## AgNiMg2 (#123)
r2SCAN meta-GGA results
density of states within about 0.4 eV of the Fermi level: 0.400 states/eV per atom

## RuPt2CuAl2 (P-4m2), neutral Al vacancy (site 2 of 2), 24-atom cell
r2SCAN meta-GGA results
mean outward shift of the defect site's first shell of neighbours: 0.022 Å
largest shift of a host atom: 0.238 Å

## lacunar spinel V4GeSe8(001) surface (#216), t_film = 5.0 Å
r2SCAN meta-GGA results
density of states within about 0.2 eV of the Fermi level: 0.315 states/eV per atom
spin polarisation near the Fermi level: 69.97 %

## AlCo2Zr2 (#71)
r2SCAN meta-GGA results
density of states within about 0.2 eV of the Fermi level: 0.856 states/eV per atom

## Sn3O4 (P21/c), Ta substituting for Sn (3-fold site), 1 in 12
rVV10 results
remark: doubtful: the cell isn't fully relaxed
substitution energy: 0.4 eV

## Ni2Pd13(100) surface (#2), t_film = 9.3 Å
HISS results
work function: 4.7 eV

## MoW2Nb (#225)
DFT-LDA results
Poisson's ratio (Hill average): 0.315

## Al6Cu3Ru (#156), neutral vacant Al site (site 3 of 6), 30-atom supercell, elemental reference states
HSE06 hybrid DFT results
remark: doubtful: it includes the strain energy of another functional's geometry
formation energy: 2.8 eV

## Ni2Cu3CoMn2 (#69)
PET-OMat-S (machine-learned potential) results
formation energy: 0.0 eV per atom

## Al3Cu2CoZrHf2(010) surface (#38), t_film = 11.1 Å
HSE06 hybrid DFT results
work function: 3.5 eV

## Co3Cu3S8 (R-3m)
HSE06 hybrid DFT results
density of states within about 0.4 eV of the Fermi level: 0.297 states/eV per atom

## SiGe (#187), As substituting for Ge (site 1 of 3), 1 in every 24 substituted
optB88-vdW results
remark: doubtful: it includes the strain energy of another functional's geometry
substitution energy: 0.4 eV

## InTi3N (#221), Sn substituting for In, 1 in every 8 substituted
r²SCAN+rVV10 results
remark: doubtful: the moment doesn't fit the electron count, so bands are partly filled on this k-mesh
net spin moment of the cell: 1.797 μB
largest spin moment on one atom: 0.474 μB

## Ti2SiGe3 (#21), neutral vacant Si site, supercell size: 36 atoms
r2SCAN meta-GGA results
density of states within about 0.4 eV of the Fermi level: 0.445 states/eV per atom

## Ru5Zr4Y (#123)
rev-vdW-DF2 results
density of states within about 0.4 eV of the Fermi level: 0.340 states/eV per atom

## Pt2CoW (#139)
N12 results
density of states within about 0.4 eV of the Fermi level: 1.129 states/eV per atom
spin polarisation near the Fermi level: -17.12 %
largest spin moment on one atom: 0.346 μB

## ZnCo4Hf5(110) surface (#123), t_film = 8.9 Å
HSE06 hybrid DFT results
remark: doubtful: it includes the strain energy of another functional's geometry
surface energy: 2.2 J/m²

## Bi2FeTi3Sc3 (#189)
DFT-LDA results
net magnetic moment: 0.0 μB per atom

## VWSn (I4/mmm)
HSE06 hybrid DFT results
density of states within about 0.2 eV of the Fermi level: 0.634 states/eV per atom

## TlLiSe2(110) surface (#122), t_film = 8.4 Å
sX-LDA results
theoretical band gap: 1.8 eV

## Y8P3Se4S (#166), neutral vacant Y site (next to 2 P, 1 S and 3 Se), 32-atom supercell, elemental reference states
r2SCAN meta-GGA results
formation energy: 2.4 eV

## Al2Ga2PSb2As (#25)
DFT (PBEsol) results
remark: doubtful: the gap is so narrow that the bands may be crossed or inverted
theoretical band gap: 0.1 eV

## ZrCuP2 (#129)
HSE06 hybrid DFT results
theoretical band gap: 0.0 eV

## Hf2MoIn (P4/mmm), (110) surface, 4.8 Å film
r2SCAN meta-GGA results
surface energy: 1.9 J/m²